formula & space group & system & functional & remark & height of the crossing point above the initial-state minimum in the configuration coordinate diagram, hole capture at q = +1 [eV] & hole capture barrier from Marcus theory (initial charge state +1) [eV] \\
\hline
monoclinic hafnium(IV) oxide & P2$_1$/c & complex formed by an O vacancy and a F dopant on an O site, on the O site with 4 Hf neighbours at a mean 2.20 Å and the O site with 3 Hf neighbours at a mean 2.08 Å, net spin 1 μB at charge +2 and 0 μB at charge +1, in a metastable form at charge +2 & DD-r²SCAN & the pair isn't bound at some charges; the host also self-traps holes; such barriers missed their lab check, and real ones can be far lower & 2.30 & 2.05 \\